Computed values

Crystal, Symmetry, Case, Functional, Remark, Result
AgMgGaSe3, Cm, "Si_Ga defect, growth conditions most conducive to defect formation", r²SCAN+rVV10 with HSE06 band edges, further charges may be stable, formation energy with Fermi level in mid gap 0.89 eV
Gd3NbO7, Cmcm, "(001) surface, ending in 2 O over GdNb and, on the other side, ending in Gd2O3 over 2 O", r2SCAN meta-GGA, -, mean surface energy 1.10 J/m²; empty surface states below conduction bottom 0.23 eV; mean tensile surface stress averaged over directions 0.2 N/m
monoclinic gallia, -, "Bi_Ga defect, 4i site at (0.34, 0, 0.19), under the growth conditions most favorable for the defect", r²SCAN with HSE06 band edges, further charges may be stable, formation energy with Fermi level at valence band top (charge +2) -1.98 eV; formation energy with Fermi level at valence band top (charge +1) -0.17 eV; formation energy with Fermi level at valence band top (charge 0) 1.94 eV
B2 YIn, Pm-3m, "(100) surface, ending in In over Y", r2SCAN meta-GGA, -, work function 4.0 eV
barium metavanadate, C222, "Va_O defect, Wyckoff position 8l (0.17, 0.0, 0.7)", r²SCAN with HSE06 band edges, further charges may be stable, zero phonon line (hole capture at charge +1) 2.93 eV; relaxation energy (hole capture at charge +1) 0.99 eV; mean phonon energy (hole capture at charge +1) 92 meV; lower bound on the Huang Rhys factor (hole capture at charge +1) 10.8; classical barrier to nonradiative capture (hole capture at charge +1) 0.95 eV; emission peak if radiative (hole capture at charge +1) 1.94 eV
cubic vanadium(III) nitride, -, "neutral Va_V defect, μ_V at the V-rich limit", r2SCAN meta-GGA, -, defect formation energy 1.8 eV
ordered AgIn0.5Ga0.5S2, I-4, N_S defect, DD-RSH-CAM, -, transition level above valence band (0/-1) 1.04 eV; transition level below conduction band (0/-1) 1.30 eV
monoclinic hafnium dioxide, -, As_Hf defect, r²SCAN with HSE06 band edges, -, transition level above valence band (+1/-1) 2.16 eV; transition level below conduction band (+1/-1) 3.53 eV